CsPSSe2 (Immm), (110) surface, 22.7 Å film | SevenNet-0 (machine-learned potential) | surface energy per unit area 0.03 J m⁻²
Ba2Pt2Al (10-10) surface (#166), film thickness 5.0 Å | PET-OMat-S (machine-learned potential) (remark: doubtful: the cells may differ in a second way, such as a distortion that only some of them made, so their differences needn't come from the stated change) | surface energy per unit area 0.61 J m⁻²
Fe8Al2Si (001) surface (#12), film thickness 10.6 Å | DFT (r2SCAN) (remark: doubtful: it includes the strain energy of another functional's geometry) | surface energy per unit area 2.27 J m⁻²
BaSc2S3 (11-20) surface (#164), film thickness 7.6 Å | DFT (PBEsol) | surface energy per unit area 0.85 J m⁻²
GaAlB2P4 (010) surface (#8), film thickness 5.2 Å | PET-OMat-S (machine-learned potential) | surface energy per unit area 0.94 J m⁻²
Mg2YAs2 (11-20) surface (#164), film thickness 10.7 Å | DFT (r2SCAN) | surface energy per unit area 0.93 J m⁻²
ScAg2Zn (110) surface (#63), film thickness 10.2 Å | DFT (PBEsol) | surface energy per unit area 1.15 J m⁻²
YRh2Bi2 (010) surface (#59), film thickness 9.5 Å | WC (remark: doubtful: it includes the strain energy of another functional's geometry) | surface energy per unit area 0.87 J m⁻²
CaPtAs (110) surface (#26), film thickness 3.9 Å | DFT (r2SCAN) | surface energy per unit area 0.84 J m⁻²
HfTaN (100) surface (#129), film thickness 6.5 Å | DFT (PBEsol) | surface energy per unit area 2.75 J m⁻²
Sc2Ni2Si (Immm), (100) surface, 3.9 Å film | DFT (r2SCAN) | surface energy per unit area 1.87 J m⁻²
Mg2Eu (10-10) surface (#194), film thickness 5.4 Å | PET-OMat-S (machine-learned potential) | surface energy per unit area 0.55 J m⁻²
AlSnO3 (10-11) surface (#162), film thickness 10.8 Å | mBEEF (remark: doubtful: it includes the strain energy of another functional's geometry) | surface energy per unit area 1.49 J m⁻²
Mg8LaSb6 (10-11) surface (#148), film thickness 13.3 Å | DFT (PBEsol) | surface energy per unit area 0.64 J m⁻²
PdCuZnAl (110) surface (#99), film thickness 12.9 Å | r²SCAN+D3(BJ) | surface energy per unit area 1.70 J m⁻²
La6CSb2 (111) surface (#225), film thickness 17.3 Å | DFT (PBEsol) | surface energy per unit area 0.71 J m⁻²
RhPt2Ni2Al5 (110) surface (#123), film thickness 6.2 Å | HSEsol+SOC (remark: doubtful: it includes the strain energy of another functional's geometry) | surface energy per unit area 1.72 J m⁻²
Ag4SiO4 (001) surface (#86), film thickness 9.3 Å | r²SCAN+SOC (remark: doubtful: it includes the strain energy of another functional's geometry) | surface energy per unit area 0.75 J m⁻²
BeSiSb2 (I-42d), (110) surface, 12.3 Å film | DFT (r2SCAN) | surface energy per unit area 0.83 J m⁻²
NbCoGe (010) surface (#62), film thickness 7.4 Å | r²SCAN+rVV10 | surface energy per unit area 2.92 J m⁻²
KAg2VO4 (100) surface (#121), film thickness 8.7 Å | DFT (LDA) (remark: doubtful: it includes the strain energy of another functional's geometry) | surface energy per unit area 0.52 J m⁻²
CoFe2Se4 (010) surface (#12), film thickness 3.5 Å | DFT (PBEsol) (remark: doubtful) | surface energy per unit area 0.37 J m⁻²
ordered ScTe0.5S0.5 (11-20) surface (#194), film thickness 7.6 Å | HISS (remark: doubtful: it includes the strain energy of another functional's geometry) | surface energy per unit area 0.91 J m⁻²
CdZn2Se2Te (11-20) surface (#156), film thickness 6.3 Å | rev-vdW-DF2 (remark: doubtful: it includes the strain energy of another functional's geometry) | surface energy per unit area 0.41 J m⁻²